Computed values

harmonic transition-state theory on optB88-vdW//rev-vdW-DF2 run on the reaction CH3C(CH)CHC(CH)CH3* + O* → CH3C(C)CHC(CH)CH3* + OH* on Ru(10-15) (remark: the same calculation in rev-vdW-DF2 missed its lab check on barriers) finished: common logarithm of the rate constant of the forward reaction in s⁻¹ per site, at 200 °C and unit coverages = 3.0, common logarithm of the rate constant of the forward reaction in s⁻¹ per site, at 300 °C and unit coverages = 4.8, common logarithm of the rate constant of the forward reaction in s⁻¹ per site, at 400 °C and unit coverages = 6.1, log10 of the reverse rate coefficient in s⁻¹ per surface site at 300 °C, for unit coverages of the reacting species = 2.6
HSE run on alpha-quartz silica, substitutional F on the O site adjacent to substitutional P on the Si site, charge -1, spin 1/2, about C1 symmetry, nucleus: O with 2 Si at 1.59 to 1.71 Å, 2.98 Å from the atom with the most spin (remark: this charge is never the stable one) finished: ¹⁷O A-tensor eigenvalue of smallest magnitude = -55.4 MHz, intermediate-magnitude principal value of the ¹⁷O hyperfine tensor = -56.1 MHz, principal component of A(¹⁷O) with the largest absolute value = -65.0 MHz, A_iso^core(¹⁷O) = 0.83 MHz
PBE0-D3(BJ) run on the gas-phase reaction GeF3Cl → GeF3 + Cl finished: reaction enthalpy for bond cleavage at 298 K = 384.6 kJ/mol, entropy change of the reaction at 298 K and 1 bar = 139 J/(mol K)
LAK + Boltzmann transport with a constant mean free path run on Sc₃P (scandium phosphide) (#62), geometry optimized at the r²SCAN level, axis convention c < a < b (remark: the same calculation in r2SCAN missed its lab check; the mean Hall coefficient's sign depends on the scattering that is assumed) finished: ordinary low-field Hall coefficient R_H for B ∥ a at 295 K (negative for electrons) = -1.36 ×10⁻¹⁰ m³/C, ordinary Hall coefficient for B ∥ b and ω_cτ ≪ 1 at 295 K (R_H < 0 for electrons) = -17.9 ×10⁻¹⁰ m³/C, ordinary part of the weak-field Hall coefficient at 295 K for H//c (R_H < 0 if electron-like) = 22.4 ×10⁻¹⁰ m³/C, directionally averaged low-field Hall coefficient R_0 at T = 295 K = 1.06 ×10⁻¹⁰ m³/C
ωB97M(2)//PBE0-D3(BJ) run on gas-phase reaction Sn(NCO)4 → Sn(NCO)3 + NCO (remark: not checked against measurements) finished: reaction enthalpy for bond cleavage at 298 K = 358.3 kJ/mol
scalar-relativistic CCSD(T) run on two-atom system of uncharged K and Hg in free space, lowest state found, head-on (180° c.m. scattering), c.m. energies (remark: not checked against measurements) finished: closest-approach distance at 1000 eV = 0.633 Å, closest-approach distance at 3000 eV = 0.4445 Å
rev-vdW-DF2//r²SCAN+rVV10 run on AlMe2Cl adsorbed on bare Si(100), with buckled dimers (p(2×2)), molecular adsorption, coverage 0.85 nm⁻² (remark: the same calculation in r2SCAN+rVV10 missed its lab check; partly dissociated, with a bond stretched by over 18%; counts from the monomer, though the vapour can be largely dimers; at best metastable, as a reacted form is lower in r2SCAN+rVV10) finished: binding energy to the surface (negative if bound) = -1.81 eV
a collision-limit estimate on CCSD(T)//PBE0-D3(BJ) run on gas-phase reaction Mo(CO)5(OH2) → Mo(CO)5 + H2O (remark: not checked against measurements) finished: log10 of an upper bound on the high-pressure rate constant in s⁻¹ at 200 °C = 7.8, log10 of an upper bound on the high-pressure rate constant in s⁻¹ at 300 °C = 9.2, log10 of an upper bound on the high-pressure rate constant in s⁻¹ at 400 °C = 10.2
HSE run on corundum (alumina), substitutional Zr on the Al site, charge 0, spin 1/2, about C1 symmetry, nucleus: O with 3 Al at 1.83 to 1.99 Å and 1 Zr at 2.19 Å, 2.19 Å from the atom with the most spin finished: p-orbital spin population in the atom's PAW sphere = 0.008 electrons
HSE06-D3(BJ)//r²SCAN+rVV10 run on hydroxylated monoclinic ZrO₂(1̄11) with 4.5 bridging OH nm⁻², reaction O-H* + Ru(EtCp)2 → O-Ru(EtCp)* + EtCpH (Ru(EtCp)2 = bis(ethylcyclopentadienyl)ruthenium) at a full inhibitor layer of ethanol (bound by EtOH + OH* → C2H5O* + H2O; 4.5 per nm²), less one molecule per cell,, 1.33 nm² surface unit cell (remark: not checked against measurements) finished: transition-state energy referenced to the reactants at infinite separation = 1.48 eV, surface reaction barrier starting from the adsorbed state = 2.49 eV, inhibitor-induced shift in transition-state energy (inhibited minus uninhibited surface, each at its best site) = 0.70 eV, adsorbed-product state energy with respect to the isolated reactants = 0.95 eV, ΔE_r for non-interacting reactants going to non-interacting products = 1.95 eV
transition-state theory on ωB97M-V//r²SCAN+rVV10 run on amorphous Si3N4 with 4.3 NH2 and 4.3 NH per nm², reaction N-H* + Ru(EtCp)2 → N-Ru(EtCp)* + EtCpH (Ru(EtCp)2 = bis(ethylcyclopentadienyl)ruthenium) at a full inhibitor layer of 1,2,4-triazole (bound by triazole + NH2* → C2H2N3* + NH3; 3.4 per nm²), less one molecule per cell,, 1.16 nm² cell, gas at 10 Pa (remark: not checked against measurements; its edge-sharing tetrahedra may be unusually reactive; one patch of a glass that a learned potential made; the slab has a lower form; with estimated vibrations) finished: log10 of the net rate per site in s⁻¹ at 150 °C, ignoring competing reactions = -28.3, log10 of the net rate per site in s⁻¹ at 250 °C, ignoring competing reactions = -22.8, log10 of the net rate per site in s⁻¹ at 350 °C, ignoring competing reactions = -19.3
rev-vdW-DF2 run on Al(CH₃CH(CH₂)CH₃)2 adspecies on the (110) surface of Al/Co-terminated CoAl (remark: this method missed its lab check) finished: reaction energy of formation from solid aluminum, gaseous CH₄ and gaseous H₂ = 3.16 eV
HSE run on interstitial-type F defect near the boundary of non-crystalline HfO₂ on non-crystalline InGa₃Zn₂O₈, in amorphous HfO₂, 0.1 Å from interface 1, coordinated by 1 Hf and 1 Zn in charge state +1 and by 2 Hf and 1 Zn in charge state -1 (remark: one site in one model; this method missed its lab check; includes rebonding) finished: configuration coordinate displacement ΔQ for the +1/0 transition = 13.9 amu^½ Å
optB86b-vdW run on 3-layer MoS₂ slab with the stacking sequence AbA-CaC-AbA, site order: bottom to top, uppercase = anion (remark: not checked against measurements) finished: energy of the valence band top measured from the vacuum level above = -5.598 eV, CBM energy referenced to the top-surface vacuum level = -4.491 eV
ωB97X-D3(BJ) run on the gas-phase reaction Hf(N(CH3)2)4 + SiH3NHSiH3 → Hf(N(SiH3)2)(N(CH3)2)3 + HN(CH3)2, second reactant: a molecular model of an imide bridge; surface modeled: silicon nitride finished: entropy of the singlet transition state relative to the separated reactants at 298 K and 1 bar = -220.9 J/(mol K), ZPE contribution to ΔH‡ relative to the separated reactants on the singlet surface = 0.9 kJ/mol
a mean-field microkinetic model on rev-vdW-DF2 (worse than guessing on published processes) run on thermal ALD of Rh on Rh(111) from Rh(hfac)(CO)2, then O2, then NH3, doses: 10 Pa for 2 s then 100 Pa for 10 s then 100 Pa for 10 s, with 5 s purges, hfac: hexafluoroacetylacetonate (remark: this model missed its lab check; the model has no sink for the precursor's carbon, so any that stays limits growth; self-limited growth) finished: net Rh loading per cycle at T = 400 °C = 4.0 atoms/nm²
r²SCAN+rVV10 run on HfCp(NMe2)3 adsorbed on hydroxylated monoclinic HfO2(-111), with 2.3 terminal OH, 2.3 bridging OH and 2.3 H2O per nm², coverage 0.76 per nm², intact finished: surface deformation energy = 0.24 eV, E_def(adsorbate) = 0.12 eV, adsorbate-surface interaction energy relative to the deformed fragments = -1.43 eV, nonlocal dispersion contribution to the adsorption energy = -0.69 eV
optB88-vdW//rev-vdW-DF2 run on CHC on the mixed nickel/silicon-terminated NiSi (111) surface (remark: the same calculation in rev-vdW-DF2 missed its lab check) finished: formation energy relative to CH₄(g) and H₂(g) = 3.02 eV
r²SCAN run on iridium (#225), P interstitial defect, lowest-energy site, P coordinated by 6 Ir finished: partial charge on phosphorus from Bader analysis = 0.82 e, volume of the P atom's Bader basin = 7.7 Å^3
HSE06-D3(BJ) on r²SCAN+rVV10 geometries run on bilayer of MoSSe (S-Mo-Se from the bottom) on WSe2 midway between AbA BaB and AbA CbC stacking, registry given bottom first, anions in caps, strained to a shared lattice constant a (remark: not checked against measurements; sensitive to the layer spacing, which this method didn't relax) finished: ΔE relative to AbA BaB stacking = 34.46 meV per unit cell
r²SCAN+rVV10 run on rhombohedral antimony telluride (#166), substitutional Al on the Sb site finished: shortest Al–Te separation, defect charge 0 = 2.80 Å, displacement of Al from the lattice site in charge state 0 = 0.19 Å
LDA run on wurtzite AlN with Y on 16.7% of the cation sites, with the dopants filling whole columns along c, stress-free, Al40Y8N48 cell (remark: not checked against measurements) finished: a-axis lattice parameter = 3.206 Å, c-axis lattice constant = 5.018 Å
ωB97M-V/C-PCM//B3LYP-D4 with no outer waters and a literature proton hydration energy run on the aqueous equilibrium [HfCl2(OH)4]²⁻ + Cl⁻ + H⁺ ⇌ [HfCl3(OH)3]²⁻ + H2O (remark: not checked against measurements, and ωB97M-V/SMD's mean absolute error on binding constants is 8.1 log units) finished: decadic logarithm of K_eq at 25 °C = 7.3
RPBE//r²SCAN+rVV10 run on Cu(111) with 1.1 I per nm² on its terrace, etch step *CuI + *I → CuI2(g) (the Cu is an adatom, and takes I from the terrace), 0.88 nm² cell (remark: not checked against measurements; the open-shell product is less sure) finished: ΔE to the separated products = 1.75 eV, desorption energy (E_des) of the gas-phase product = 1.94 eV